Simulation summary

Formula	Symmetry	Case	Functional	Remark	Result
AlPt	No. 198	Pt randomly substituted for Al, 6.2 defects per 100 lattice sites, i.e. 12% of the Al sublattice, static lattice, directionally averaged	LDA + Kubo-Greenwood on PBEsol geometries	not checked against measurements; the host has few or slow carriers, so it may be off severalfold; spin-orbit coupling, which is left out, would probably raise it	residual resistivity 99.7 μΩ cm; residual resistivity per defect concentration 16 μΩ cm per % of sites
substrate-free ZrO2 film with a thickness of 2 cation layers, cut parallel to the (111) plane of the polar Pca21 crystal	-	polar direction c, 46 Å² surface cell with 1 F⁻ attached to the positive face and 1 O exchanged for F on the negative face	HSE06 on r2SCAN+rVV10 geometries	not checked against measurements	surface energy (mean of both faces, relative to the crystal and free HF and H2O at 0 K) 0.69 J/m2; energy relative to the bulk monoclinic (P21/c) phase and free HF and H2O at 0 K 555.4 meV per cation; energy of the crystal that it was cut from relative to the bulk monoclinic (P21/c) phase 62.7 meV per cation; energy change from the bare film (per pair of charges put on the faces, taking up HF and giving off H2O, negative if favorable) -2.517 eV; vacuum level at the polarization's positive face minus that at its negative face 0.63 eV; change in ionisation energy from the bare film (from the bulk band edge, mean of both faces) 0.24 eV
Na3B20	No. 65	r2SCAN cell and atomic positions, with b > a > c	LAK	-	ballistic conductance per area (across the (111) plane) 0.229 ×10¹⁵ S/m²
H-terminated Si(111) (one H per top-layer Si atom)	-	F atom (in ClF, which has no bond to the surface; bonded to Cl) of reacted ClF3 (split into ClF (with no bond to the surface) and 2 × F (on Si)), areal coverage of 0.87 per square nanometer	PBEsol ΔSCF on r2SCAN+rVV10 geometries	other products may be lower; less sure, as electrons probably drifted into a level that the hole pulls down; a charge-transfer final state, so the main line may lie higher	core-level F 1s binding energy (from the vacuum level of the adsorbate-free surface, calibrated to one measured line) 689.52 eV
NH3(ads) → NH2(ads) + H(ads) on Ru(0001) at a CH2CHCHCH2 precoverage of 2.0 nm⁻²	-	in-plane cell area 1.02 nm²	RPBE//rev-vdW-DF2	not checked against measurements	reaction energy (each species adsorbed separately) -0.21 eV
low-density a-InGaZnO4 model with ρ = 5.53 g·cm⁻³	-	O atom (bonded to 1 Ga and 2 Zn at 1.83 to 2.10 Å), defect-free quenched configuration #8	r2SCAN with semicore states	such values missed their lab check; a learned potential made the glass; the sign means little, as η is near 1	quadrupole coupling C_Q of ¹⁷O 5.10 MHz
Mg in place of Zr at the 180° domain wall on (010) in polar orthorhombic (Pca21) ZrO2	-	with the tetragonal pattern reversed and the polar layers in register, which is locally Pbca, charge -2, defect at (0, 0, 0) of the non-polar parent's cell, one defect per 54 Å² of wall, wall moving with oxygen crossing the cation plane	LDA on r2SCAN+rVV10 geometries	not checked against measurements	barrier for the same area of wall without the defect 0.690 eV
Te-site Ga in free-standing GaTe single layer	-	-	dielectric-dependent range-separated hybrid r2SCAN	such values missed their lab check	transition level above valence band (+1/0) 0.57 eV; transition level below conduction band (+1/0) 2.27 eV; transition level relative to the vacuum level (+1/0) -5.52 eV; transition level above valence band (0/-1) 1.35 eV; transition level below conduction band (0/-1) 1.48 eV; transition level relative to the vacuum level (0/-1) -4.74 eV
perovskite modification of SrSnO3	-	(001) film coherently strained by -3% in plane, I4/mcm, pseudocubic frame with a ≤ b, monodomain at 0 K and fixed strain	r2SCAN+rVV10 with PBEsol's Born charges and ε∞	not checked against measurements	permittivity between fields of ±1 MV/cm (normal to the film) 16.4; polarization induced by 1 MV/cm (normal to the film) 1.37 μC/cm²; energy density stored at 1 MV/cm (normal to the film) 0.68 J/cm³
P21/c Hf0.5Zr0.5O2 with 3.12% of the cations replaced by Ba, charge-balanced by O vacancies at 1.56% site concentration	-	in-plane cell vectors of the polar phase's (001) plane scaled by -2% biaxial strain, own orientation of lowest energy, one special quasi-random Zr16Hf15BaO63 cell	DFT (LDA)	not checked against measurements	mean static permittivity (at fixed strain) 17.9; static permittivity normal to the film (at fixed strain, with its long axis along the film's normal and its twofold axis in the film's plane) 15.5; mean optical permittivity 5.18; lowest principal static permittivity (at fixed strain) 15.2; middle principal static permittivity (at fixed strain) 18.9; highest principal static permittivity (at fixed strain) 19.7
process SiHF(SiH3)2 + H2O2 → SiHF(SiH3)(OSiH3) + H2O in the aqueous phase	-	1 molar in pure water, molecules treated as undissociated, explicit solvent omitted	ωB97M-V/SMD//B3LYP-D4	checked against only a few measurements	Gibbs energy of reaction at 25 °C -527.6 kJ/mol; electronic energy of reaction -545.0 kJ/mol
surface dissociation step Ti(NH)Cl3* + * → TiNCl3* + H* on N/Ti-terminated TiN(100)	-	-	r2SCAN+rVV10//rev-vdW-DF2	this method puts whole depositions too far uphill	reaction energy (each species adsorbed separately) 0.87 eV
one In atom on a free-standing trigonal-prismatic (1H) MoTe2 monolayer missing one Te atom from its upper face	-	at its adsorption site for approach from above	r2SCAN+rVV10	this method missed its lab check	height above the sheet's mid-plane 2.10 Å
homogeneous gas reaction ScBr3 + SiH2 → Sc(SiH2Br)Br2 (bond insertion)	-	-	ωB97M-V//ωB97X-D3(BJ)	this method missed its lab check on transition metals' reaction enthalpies; the bond is only partly broken in the product	reaction enthalpy at 298 K -165.4 kJ/mol; Gibbs energy of reaction at 100 °C and 1 bar -109.8 kJ/mol; Gibbs energy of reaction at 200 °C and 1 bar -94.5 kJ/mol; Gibbs energy of reaction at 300 °C and 1 bar -79.5 kJ/mol; Gibbs energy of reaction at 400 °C and 1 bar -64.5 kJ/mol
gas-phase dissociation SiH(OEt)⁺ → SiH⁺ + OEt	-	-	ωB97M-V//ωB97X-D3(BJ)	not checked against measurements; a structure keeps a stray imaginary mode	dissociation energy at 0 K 4.07 eV
model 2 of the amorphous SiO2/amorphous InGaZnO4 heterostructure	-	In atom (bonded to 1 N at 2.12 Å and 5 O at 2.13 to 2.31 Å; bonded to the added N; 1.8 Å into the amorphous InGaZnO4 from the interface) at N on O's site with added H (charge 0; 0.6 Å into the amorphous InGaZnO4 from the interface) in a stack	PBEsol ΔSCF on HSE06 geometries	atoms' shifts narrowly missed their lab check; one small model of the interface	core-level In 3d binding-energy shift (relative to the same atom without the defect) -0.09 eV; initial-state part of the In 3d shift (relative to the same atom without the defect) -0.04 eV; final-state (screening) part of the In 3d shift (relative to the same atom without the defect) -0.05 eV